| Compound | Method | net change in energy since the start [eV] |
|---|---|---|
| Si: the Si(001) surface with 2 Sn and 1 H added, structure 536d69 | PBEsol | -0.34 |
| HfO2: polar orthorhombic HfO2 with 1 F, 1 Si and 1 H added, and 1 Hf removed, in charge state +2, structure d10086 | r2SCAN meta-GGA | -1.04 |